DFT results

| formula | space group | theory | result |
|---|---|---|---|
| monoclinic Fe3Ni6Ge | P21/m, monoclinic | r²SCAN | mean Bader charge on iron atoms 0.38 e; mean Bader charge on nickel atoms -0.21 e; mean Bader charge on germanium atoms 0.11 e |
| Zr4Fe2Al5 | P2/m | r²SCAN | mean Bader charge on zirconium atoms 1.20 e; mean Bader charge on iron atoms -1.30 e; mean Bader charge on aluminum atoms -0.44 e |
| SrPdAu11 | C2/m | r²SCAN | mean Bader charge on strontium atoms 1.52 e; mean Bader charge on palladium atoms -0.01 e; mean Bader charge on gold atoms -0.14 e |
| monoclinic Sr2YMoO6 | P21/c, monoclinic | r2SCAN+U | mean Bader charge on strontium atoms 1.62 e; mean Bader charge on yttrium atoms 2.19 e; mean Bader charge on molybdenum atoms 2.67 e; mean Bader charge on oxygen atoms -1.35 e |